DFT results

Formula, Symmetry, System, measured, Method, Remark, Result
Al3 In2 P3 Sb2, "R3m, No. 160", -, -, r2SCAN, -, formation energy -0.37 eV per atom
O3 Sr1 Zn2, "Immm, No. 71", -, -, SevenNet-0 (machine-learned potential), -, bulk modulus B 115 GPa
Li1 Pd1 Sn1 Y1, "F-43m, No. 216", -, -, PBEsol, doubtful, "one-third of the trace of the high-frequency dielectric tensor 21.07; isotropic average of the lattice thermal conductivity tensor at 300 K 5.402 W m⁻¹ K⁻¹; mean phonon thermal conductivity κph at 300 K, excluding phonon-isotope scattering 5.706 W m⁻¹ K⁻¹; n∞ (orientational average) 4.591"
BeO, P42/mnm, +1% uniaxial strain along [001], "unstrained BeO (P63mc): band gap 10.5 eV (300 K, average over anisotropy)", LDA, -, calculated bandgap energy 7.12 eV
Fe1 Nb1 P1, "F-43m, No. 216", -, -, LDA, -, volume per atom 13.6 A^3/atom
Mo1 Ta10 W1, "C2/m, No. 12", (001) in-plane biaxial strain of -0.75%, -, PBEsol, -, wavenumber of the lowest-lying optical phonon at the Brillouin zone centre (negative if imaginary) 74.67 cm-1
Mo1 Ta2, "Fmmm, No. 69", -, -, optB86b-vdW, -, volume per atom 17.1 A^3/atom
C1 F2 N2 Sr2, "P-3m1, No. 164", uniaxial [1-100] strain of +1%, -, HSE06+BSE, -, binding energy Eb of the lowest-energy direct exciton 1.337 eV; real part of the complex refractive index at 589 nm with excitonic effects 1.676
Ag5 Sn1, "P-62m, No. 189", (0001) in-plane biaxial strain of -1%, -, PBEsol, -, volume per atom 17.4 A^3/atom
In2 Rb1 Se4 Tl1, "P-6m2, No. 187", -, -, MS2, -, volume per atom 27.5 A^3/atom
Zn2CoSn, P63/mmc, -, -, r2SCAN, without LO-TO splitting, maximum zone-center phonon frequency (no LO-TO splitting) 266 cm-1
Li4 N6 Si1 Sn1 Sr3, "Cm, No. 8", -, -, MS0, -, volume per atom 13.3 A^3/atom